Task: estimate the HSE06 result for DyLa2K3Te6 (C2/m, no. 12) (remark: 4f levels left out).
Answer: computed minimum direct band gap 2.57 eV, computed band gap in the presence of spin-orbit coupling 1.86 eV and computed minimum direct band gap with spin-orbit coupling 2.45 eV

Q: What does r2SCAN+rVV10 give for AgTl2RbBr4 (Cmcm, no. 63)?
A: The computed minimum direct band gap is 2.76 eV and the computed band gap in the presence of spin-orbit coupling is 2.61 eV.

Q: What does HSE06 give for GaBi3Se6 (Cmc2_1, no. 36)?
A: The computed minimum direct band gap is 1.65 eV, the computed band gap in the presence of spin-orbit coupling is 1.09 eV and the computed minimum direct band gap with spin-orbit coupling is 1.18 eV.

Q: What does HSE06 give for RhSbF6 (Fm-3m, no. 225)?
A: The computed minimum direct band gap is 2.97 eV, the computed band gap in the presence of spin-orbit coupling is 2.93 eV and the computed minimum direct band gap with spin-orbit coupling is 2.93 eV.

Q: What does HSE06 give for CrVMoO6 (P42nm)?
A: The computed minimum direct band gap is 1.12 eV.

Task: estimate the HSE06 result for RhCoKCl6 (C2, no. 5).
Answer: computed minimum direct band gap 3.56 eV

Task: estimate the HSE06 result for RaSc2F8 (C2).
Answer: computed minimum direct band gap 8.90 eV, computed band gap in the presence of spin-orbit coupling 8.86 eV and computed minimum direct band gap with spin-orbit coupling 8.86 eV

Q: What does HSE06 give for Rh3MnK3S8 (R-3m, no. 166)?
A: The computed minimum direct band gap is 1.33 eV.